Calculated properties

Within r2SCAN meta-GGA, an O atom (bonded to 2 In and 2 Ga; to 3 In and 2 Ga without the defect; 2.85 Å from the defect) at interstitial H (charge -1; as a hydroxyl; nearest metals Ga at 2.6 Å, In at 2.7 Å, In at 2.7 Å, In at 2.8 Å and Ga at 3.0 Å) in amorphous In-Ga oxide (In:Ga = 2:1) (remark: not checked against measurements; a learned potential made the glass; it may ionize in a larger cell; metals trap two of the electrons, and in HSE06 such forms are almost never as stable as charge +1; without the cell's charged background, about 0.2 eV higher per unit of positive charge; with the core hole its sign may differ) is found to have an initial-state O 1s core-level binding energy shift relative to the O average in the defect-free film of 0.03 eV and an initial-state O 1s core-level shift (CLS) from the same atom's binding energy in the pristine structure of -0.10 eV.
Within r2SCAN meta-GGA, an O atom (bonded to 4 Zn; 3.01 Å from the defect) at interstitial H (charge -1; as H on metal; nearest metals Zn at 1.6 Å, Zn at 1.9 Å, In at 2.2 Å, Zn at 3.0 Å and Zn at 3.1 Å) in amorphous InZnO_x (In/Zn = 1/3) (remark: not checked against measurements; a learned potential made the glass; usually not the lowest form at this charge; without the cell's charged background, about 0.2 eV higher per unit of positive charge; with the core hole its sign may differ) is found to have an initial-state O 1s core-level binding energy shift relative to the O average in the defect-free film of 0.03 eV and an initial-state O 1s core-level shift (CLS) from the same atom's binding energy in the pristine structure of -0.05 eV.
Within r2SCAN meta-GGA, an O atom (bonded to 4 In; to 3 In without the defect; 2.91 Å from the defect) at interstitial H (charge -1; as H on metal; nearest metals In at 1.8 Å, Zn at 2.6 Å, In at 3.1 Å, Zn at 3.1 Å and Zn at 3.1 Å) in amorphous InZnO_x (In/Zn = 1/1) (remark: not checked against measurements; a learned potential made the glass; usually not the lowest form at this charge; without the cell's charged background, about 0.2 eV higher per unit of positive charge; with the core hole its sign may differ) is found to have an initial-state O 1s core-level binding energy shift relative to the O average in the defect-free film of -0.03 eV and an initial-state O 1s core-level shift (CLS) from the same atom's binding energy in the pristine structure of -0.23 eV.
An O atom (bonded to 2 In and 2 Zn; to 2 In and 3 Zn without the defect; 2.81 Å from the defect) at an O vacancy holding two H (charge 0; as two H on metals; the missing O was bonded to 1 In and 2 Zn; nearest metals Zn at 1.9 Å, In at 2.1 Å, Zn at 2.1 Å, Zn at 2.8 Å and Zn at 3.0 Å) in a-InGaZnO (In:Ga:Zn = 5:1:6) was studied in r2SCAN meta-GGA (remark: not checked against measurements; a learned potential made the glass; includes a lasting rearrangement of the glass; with the core hole its sign may differ), where its initial-state O 1s core-level binding energy shift relative to the O average in the defect-free film equals 0.21 eV and its initial-state O 1s core-level shift (CLS) from the same atom's binding energy in the pristine structure equals 0.14 eV.
Within r2SCAN meta-GGA, an O atom (bonded to 1 Ga and 3 Zn; 3.19 Å from the defect) at interstitial H (charge -1; as H on metal; nearest metals Zn at 1.6 Å, Zn at 1.7 Å, Zn at 2.9 Å, Zn at 3.1 Å and Ga at 3.2 Å) in amorphous GaZnO_x (Ga/Zn = 1/2) (remark: not checked against measurements; a learned potential made the glass; usually not the lowest form at this charge; without the cell's charged background, about 0.2 eV higher per unit of positive charge; with the core hole its sign may differ) is found to have an initial-state O 1s core-level binding energy shift relative to the O average in the defect-free film of -0.19 eV and an initial-state O 1s core-level shift (CLS) from the same atom's binding energy in the pristine structure of -0.17 eV.
An O atom (bonded to 1 In and 2 Ga; 2.69 Å from the defect) at an O vacancy holding one H (charge -1; as H on metal; the missing O was bonded to 3 Ga and 1 Zn; nearest metals Ga at 1.5 Å, Ga at 1.8 Å, Zn at 2.2 Å, Ga at 2.4 Å and Zn at 3.4 Å) in a-InGaZnO (In:Ga:Zn = 1:4:1) was studied in r2SCAN meta-GGA (remark: not checked against measurements; a learned potential made the glass; it may ionize in a larger cell; metals trap two of the electrons, and in HSE06 such forms are almost never as stable as charge +1; without the cell's charged background, about 0.2 eV higher per unit of positive charge; with the core hole its sign may differ), where its initial-state O 1s core-level binding energy shift relative to the O average in the defect-free film equals -0.20 eV and its initial-state O 1s core-level shift (CLS) from the same atom's binding energy in the pristine structure equals -0.04 eV.
An O atom (bonded to 1 In and 2 Ga; 3.50 Å from the defect) at an O vacancy holding one H (charge -1; as H on metal; the missing O was bonded to 4 Zn; nearest metals Zn at 1.6 Å, Zn at 1.8 Å, Zn at 1.8 Å, Zn at 2.3 Å and Zn at 3.1 Å) in a-InGaZnO (In:Ga:Zn = 1:3:6) was studied in r2SCAN meta-GGA (remark: not checked against measurements; a learned potential made the glass; metals trap two of the electrons, and in HSE06 such forms are almost never as stable as charge +1; without the cell's charged background, about 0.2 eV higher per unit of positive charge; with the core hole its sign may differ), where its initial-state O 1s core-level binding energy shift relative to the O average in the defect-free film equals 0.30 eV and its initial-state O 1s core-level shift (CLS) from the same atom's binding energy in the pristine structure equals -0.07 eV.
Within r2SCAN meta-GGA, an O atom (bonded to 3 Ga; 3.67 Å from the defect) at interstitial H (charge -1; as H on metal; nearest metals Ga at 1.5 Å, Ga at 2.6 Å, Ga at 3.4 Å, Ga at 3.4 Å and Ga at 3.5 Å) in amorphous Ga2O3 (remark: not checked against measurements; a learned potential made the glass; usually not the lowest form at this charge; without the cell's charged background, about 0.2 eV higher per unit of positive charge; with the core hole its sign may differ) is found to have an initial-state O 1s core-level binding energy shift relative to the O average in the defect-free film of 0.41 eV and an initial-state O 1s core-level shift (CLS) from the same atom's binding energy in the pristine structure of -0.07 eV.
An O atom (bonded to 2 In and 2 Ga; 3.77 Å from the defect) at interstitial H (charge -1; as a hydroxyl; nearest metals Zn at 2.3 Å, Zn at 2.4 Å, Zn at 2.6 Å, Ga at 2.8 Å and Ga at 3.5 Å) in a-InGaZnO (In:Ga:Zn = 1:2:1) was studied in r2SCAN meta-GGA (remark: not checked against measurements; a learned potential made the glass; metals trap two of the electrons, and in HSE06 such forms are almost never as stable as charge +1; includes a lasting rearrangement of the glass; without the cell's charged background, about 0.2 eV higher per unit of positive charge; with the core hole its sign may differ), where its initial-state O 1s core-level binding energy shift relative to the O average in the defect-free film equals 0.20 eV and its initial-state O 1s core-level shift (CLS) from the same atom's binding energy in the pristine structure equals -0.03 eV.
An O atom (bonded to 4 In; 2.99 Å from the defect) at interstitial H (charge +1; as a hydroxyl; nearest metals In at 2.6 Å, In at 2.8 Å, In at 2.9 Å, In at 2.9 Å and In at 3.1 Å) in amorphous InZnO_x (In/Zn = 5/1) was studied in r2SCAN meta-GGA (remark: not checked against measurements; a learned potential made the glass; without the cell's charged background, about 0.2 eV higher per unit of positive charge; with the core hole its sign may differ), where its initial-state O 1s core-level binding energy shift relative to the O average in the defect-free film equals 0.15 eV and its initial-state O 1s core-level shift (CLS) from the same atom's binding energy in the pristine structure equals 0.13 eV.
An O atom (neighbours Zn at 1.84 Å (which has 3 O), Ga at 1.94 Å (5 O), In at 2.19 Å (6 O); 2.63 Å from the defect) at interstitial H (charge -1; as H on metal; nearest metals Zn at 1.8 Å, In at 2.0 Å, Zn at 2.0 Å, Ga at 3.1 Å and Zn at 3.6 Å) in a-InGaZnO (In:Ga:Zn = 1:3:2) was studied in r2SCAN meta-GGA (remark: not checked against measurements; a learned potential made the glass; usually not the lowest form at this charge; includes a lasting rearrangement of the glass; without the cell's charged background, about 0.2 eV higher per unit of positive charge; with the core hole its sign may differ), where its initial-state O 1s core-level binding energy shift relative to the O average in the defect-free film equals -0.77 eV and its initial-state O 1s core-level shift (CLS) from the same atom's binding energy in the pristine structure equals -0.53 eV.
An O atom (bonded to 2 In and 2 Zn; 3.81 Å from the defect) at an O vacancy (charge +2; the missing O was bonded to 2 In, 1 Ga and 1 Zn; nearest metals In at 2.4 Å, In at 2.5 Å, Ga at 2.6 Å, Zn at 2.9 Å and Zn at 3.0 Å) in a-InGaZnO (In:Ga:Zn = 3:2:1) was studied in r2SCAN meta-GGA (remark: not checked against measurements; a learned potential made the glass; without the cell's charged background, about 0.2 eV higher per unit of positive charge; with the core hole its sign may differ), where its initial-state O 1s core-level binding energy shift relative to the O average in the defect-free film equals -0.09 eV and its initial-state O 1s core-level shift (CLS) from the same atom's binding energy in the pristine structure equals 0.23 eV.
Within r2SCAN meta-GGA, an O atom (neighbours Ga at 1.83 Å (which has 4 O), Ga at 1.92 Å (5 O), In at 2.14 Å (5 O); 2.6 Å from the defect) at an O vacancy holding one H (charge +1; as H on metal; the missing O was bonded to 1 In and 2 Ga; nearest metals Ga at 2.0 Å, In at 2.1 Å, Ga at 3.0 Å, Ga at 3.1 Å and Ga at 3.6 Å) in amorphous InGaO_x (In/Ga = 1/5) (remark: not checked against measurements; a learned potential made the glass; without the cell's charged background, about 0.2 eV higher per unit of positive charge; with the core hole its sign may differ) is found to have an initial-state O 1s core-level binding energy shift relative to the O average in the defect-free film of 0.54 eV and an initial-state O 1s core-level shift (CLS) from the same atom's binding energy in the pristine structure of 0.55 eV.
An O atom (bonded to 2 Ga and 1 Zn; 2.75 Å from the defect) at interstitial H (charge -1; as a hydroxyl; nearest metals Ga at 2.5 Å, Zn at 2.6 Å, Zn at 2.7 Å, Ga at 2.7 Å and Ga at 3.6 Å) in amorphous GaZnO_x (Ga/Zn = 1/1) was studied in r2SCAN meta-GGA (remark: not checked against measurements; a learned potential made the glass; metals trap two of the electrons; includes a lasting rearrangement of the glass; without the cell's charged background, about 0.2 eV higher per unit of positive charge; with the core hole its sign may differ), where its initial-state O 1s core-level binding energy shift relative to the O average in the defect-free film equals 0.05 eV and its initial-state O 1s core-level shift (CLS) from the same atom's binding energy in the pristine structure equals -0.06 eV.
An O atom (bonded to 2 In and 2 Zn; to 2 In and 1 Zn without the defect; 3.79 Å from the defect) at an O vacancy with one H 4.0 Å away (charge -1; as H on metal; the missing O was bonded to 4 Zn; the metals nearest to the vacant site are In at 1.9 Å, Zn at 2.0 Å, Zn at 2.0 Å, Zn at 2.0 Å and In at 3.2 Å) in amorphous InZnO_x (In/Zn = 1/5) was studied in r2SCAN meta-GGA (remark: not checked against measurements; a learned potential made the glass; it may ionize in a larger cell; metals trap two of the electrons, and in HSE06 such forms are almost never as stable as charge +1; without the cell's charged background, about 0.2 eV higher per unit of positive charge; with the core hole its sign may differ), where its initial-state O 1s core-level binding energy shift relative to the O average in the defect-free film equals -0.31 eV and its initial-state O 1s core-level shift (CLS) from the same atom's binding energy in the pristine structure equals -0.03 eV.
Within r2SCAN meta-GGA, an O atom (bonded to 4 In; 2.79 Å from the defect) at an O vacancy holding two H (charge +2; as one H on metal and a hydroxyl; the missing O was bonded to 4 In; nearest metals In at 2.0 Å, In at 2.3 Å, In at 2.4 Å, In at 2.9 Å and In at 4.0 Å) in amorphous In2O3 (remark: not checked against measurements; a learned potential made the glass; without the cell's charged background, about 0.2 eV higher per unit of positive charge; with the core hole its sign may differ) is found to have an initial-state O 1s core-level binding energy shift relative to the O average in the defect-free film of 0.79 eV and an initial-state O 1s core-level shift (CLS) from the same atom's binding energy in the pristine structure of 0.33 eV.
An O atom (bonded to 2 In and 2 Ga; 3.25 Å from the defect) at interstitial H (charge -1; as a hydroxyl; nearest metals In at 2.5 Å, In at 2.5 Å, In at 2.5 Å, Ga at 2.9 Å and Ga at 3.1 Å) in amorphous In-Ga oxide (In:Ga = 1:2) was studied in r2SCAN meta-GGA (remark: not checked against measurements; a learned potential made the glass; metals trap two of the electrons, and in HSE06 such forms are almost never as stable as charge +1; includes a lasting rearrangement of the glass; without the cell's charged background, about 0.2 eV higher per unit of positive charge; with the core hole its sign may differ), where its initial-state O 1s core-level binding energy shift relative to the O average in the defect-free film equals 0.72 eV and its initial-state O 1s core-level shift (CLS) from the same atom's binding energy in the pristine structure equals 0.25 eV.
An O atom (bonded to 1 Ga and 3 Zn; 3.85 Å from the defect) at two interstitial H from a split H2 (charge 0; as one H on metal and a hydroxyl; the metals nearest to either H are Zn at 1.7 Å, Zn at 1.7 Å, Zn at 2.3 Å, Ga at 2.4 Å and Ga at 2.6 Å) in InGaZnO4 (amorphous, low density, 5.53 g/cm³) was studied in r2SCAN meta-GGA (remark: not checked against measurements; a learned potential made the glass; with the core hole its sign may differ), where its initial-state O 1s core-level binding energy shift relative to the O average in the defect-free film equals 0.61 eV and its initial-state O 1s core-level shift (CLS) from the same atom's binding energy in the pristine structure equals 0.12 eV.
An O atom (bonded to 3 In and 1 Zn; 3.58 Å from the defect) at an O vacancy (charge +2; the missing O was bonded to 2 In and 1 Ga; nearest metals In at 2.5 Å, Ga at 2.6 Å, In at 2.6 Å, In at 3.2 Å and In at 3.5 Å) in a-InGaZnO (In:Ga:Zn = 4:1:1) was studied in r2SCAN meta-GGA (remark: not checked against measurements; a learned potential made the glass; without the cell's charged background, about 0.2 eV higher per unit of positive charge; with the core hole its sign may differ), where its initial-state O 1s core-level binding energy shift relative to the O average in the defect-free film equals 0.02 eV and its initial-state O 1s core-level shift (CLS) from the same atom's binding energy in the pristine structure equals -0.14 eV.
Within r2SCAN meta-GGA, an O atom (bonded to 3 Ga; 3.20 Å from the defect) at interstitial H (charge +1; as a hydroxyl; nearest metals Ga at 2.4 Å, Ga at 2.5 Å, Ga at 2.9 Å, Ga at 3.0 Å and Ga at 3.0 Å) in amorphous Ga-Zn oxide (Ga:Zn = 5:1) (remark: not checked against measurements; a learned potential made the glass; without the cell's charged background, about 0.2 eV higher per unit of positive charge; with the core hole its sign may differ) is found to have an initial-state O 1s core-level binding energy shift relative to the O average in the defect-free film of 0.67 eV and an initial-state O 1s core-level shift (CLS) from the same atom's binding energy in the pristine structure of 0.74 eV.
An O atom (bonded to 1 In and 2 Ga; 2.89 Å from the defect) at an O vacancy (charge +2; the missing O was bonded to 1 In and 2 Ga; nearest metals Ga at 1.8 Å, Ga at 2.3 Å, In at 2.5 Å, In at 3.1 Å and In at 3.4 Å) in amorphous InGaO_x (In/Ga = 1/1) was studied in r2SCAN meta-GGA (remark: not checked against measurements; a learned potential made the glass; without the cell's charged background, about 0.2 eV higher per unit of positive charge; with the core hole its sign may differ), where its initial-state O 1s core-level binding energy shift relative to the O average in the defect-free film equals 0.28 eV and its initial-state O 1s core-level shift (CLS) from the same atom's binding energy in the pristine structure equals -0.17 eV.
Within r2SCAN meta-GGA, an O atom (bonded to 3 In; 3.84 Å from the defect) at an O vacancy with one H 3.2 Å away (charge -1; as H on metal; the missing O was bonded to 4 In; the metals nearest to the vacant site are In at 1.8 Å, In at 1.8 Å, In at 2.4 Å, In at 3.8 Å and In at 3.8 Å) in amorphous InGaO_x (In/Ga = 3/1) (remark: not checked against measurements; a learned potential made the glass; metals trap two of the electrons, and in HSE06 such forms are almost never as stable as charge +1; without the cell's charged background, about 0.2 eV higher per unit of positive charge; with the core hole its sign may differ) is found to have an initial-state O 1s core-level binding energy shift relative to the O average in the defect-free film of -0.38 eV and an initial-state O 1s core-level shift (CLS) from the same atom's binding energy in the pristine structure of -0.02 eV.
Within r2SCAN meta-GGA, an O atom (bonded to 4 In; 3.60 Å from the defect) at an O vacancy holding two H (charge +2; as one H on metal and a hydroxyl; the missing O was bonded to 4 In; nearest metals In at 1.9 Å, In at 2.4 Å, In at 2.5 Å, In at 2.9 Å and Zn at 3.5 Å) in amorphous InZnO_x (In/Zn = 2/1) (remark: not checked against measurements; a learned potential made the glass; without the cell's charged background, about 0.2 eV higher per unit of positive charge; with the core hole its sign may differ) is found to have an initial-state O 1s core-level binding energy shift relative to the O average in the defect-free film of 0.20 eV and an initial-state O 1s core-level shift (CLS) from the same atom's binding energy in the pristine structure of 0.11 eV.
An O atom (bonded to 2 Ga and 1 Zn; 3.01 Å from the defect) at interstitial H (charge -1; as H on metal; nearest metals Zn at 1.6 Å, In at 1.9 Å, Ga at 3.4 Å, Zn at 3.5 Å and Zn at 3.5 Å) in amorphous In-Ga-Zn oxide (In:Ga:Zn = 2:1:2) was studied in r2SCAN meta-GGA (remark: not checked against measurements; a learned potential made the glass; usually not the lowest form at this charge; without the cell's charged background, about 0.2 eV higher per unit of positive charge; with the core hole its sign may differ), where its initial-state O 1s core-level binding energy shift relative to the O average in the defect-free film equals -0.03 eV and its initial-state O 1s core-level shift (CLS) from the same atom's binding energy in the pristine structure equals 0.11 eV.